DFT results

[DFT-r2SCAN] NaAlGe3O8 (P1): formation enthalpy = -2.14 eV/atom
[r2SCAN+rVV10] defect chalcopyrite CdGa2Se4 (I-4): formation enthalpy = -0.73 eV/atom
[r2SCAN+rVV10] Mg2P2Se6 (R-3): formation enthalpy = -0.73 eV/atom
[r2SCAN+rVV10] HoScBr2Cl4 (F222): formation enthalpy = -2.40 eV/atom
[DFT-r2SCAN] TiSn2O4 (P42/mbc): formation enthalpy = -2.20 eV/atom
[r2SCAN+rVV10] Ba2NbO4 (I4/mmm), spin-unpolarized: formation enthalpy = -3.09 eV/atom
[r2SCAN+rVV10] Lu2CdS4 (Pnma), spin-unpolarized: formation enthalpy = -1.87 eV/atom
[DFT-r2SCAN] LiSiBO4 (C2221): formation enthalpy = -2.72 eV/atom
[DFT-r2SCAN] K2Zr11NbTe8 (Cmmm): formation enthalpy = -0.85 eV/atom
[r2SCAN+rVV10] TlZnBr3 (P212121): formation enthalpy = -0.99 eV/atom
[DFT-r2SCAN] Ba2YTaO6 (Fm-3m): formation enthalpy = -3.48 eV/atom
[DFT-r2SCAN] MoSi2-type HfPd2: formation enthalpy = -0.82 eV/atom
[DFT-r2SCAN] Pr2O2Te (I4/mmm): formation enthalpy = -3.16 eV/atom
[DFT-r2SCAN] Sr3MgV2O9 (P-3m1): formation enthalpy = -3.01 eV/atom
[r2SCAN+rVV10] NaDyCl4 (P2/c): formation enthalpy = -2.51 eV/atom
[DFT-PBEsol] LaIrGe2 (Immm): formation enthalpy = -0.84 eV/atom